DFT results

When a Fe interstitial in Ir₂InO₆ (space group P2₁/m) is calculated with r2SCAN (remark: may include the filling of a band), the binding energy of a single interstitial Fe atom is 0.76 eV.
We ran r2SCAN on interstitial Fe in Ti4N3 (space group R-3m) and found that its binding energy of a single interstitial Fe atom is -2.87 eV, its volume change on inserting one Fe atom is 12.1 Å^3 and its change in total magnetic moment of the cell on adding one Fe atom is 0.00 μ_B.
We ran r2SCAN on a Fe interstitial in G-lanthanum disilicate (space group P2₁/c) and found that its binding energy of a single interstitial Fe atom is -4.23 eV, its volume change on inserting one Fe atom is 6.3 Å^3 and its change in total magnetic moment of the cell on adding one Fe atom is 2 μ_B.
We ran r2SCAN on a Fe interstitial in Zr₄HfC₅ (space group I4/mmm) and found that its binding energy of a single interstitial Fe atom is -5.48 eV, its volume change on inserting one Fe atom is 16.9 Å^3 and its change in total magnetic moment of the cell on adding one Fe atom is 3.37 μ_B.
We ran r2SCAN on a Fe interstitial in Al₃O₃N (space group R-3m) (remark: with the framework broken) and found that its binding energy of a single interstitial Fe atom is -8.33 eV.
When a Fe interstitial in GaInO₂ (space group R-3m) is calculated with r2SCAN (remark: may include the filling of a band), the binding energy of a single interstitial Fe atom is -2.13 eV.
We ran r2SCAN on a Fe interstitial in CoSi₄ (space group I4/mmm) and found that its binding energy of a single interstitial Fe atom is 1.20 eV, its volume change on inserting one Fe atom is 2.9 Å^3 and its change in total magnetic moment of the cell on adding one Fe atom is 0.00 μ_B.
When a Fe interstitial in diplatinum silicide (space group I4/mmm) is calculated with r2SCAN, the binding energy of a single interstitial Fe atom is -1.60 eV, the volume change on inserting one Fe atom is 7.9 Å^3 and the change in total magnetic moment of the cell on adding one Fe atom is 2.78 μ_B.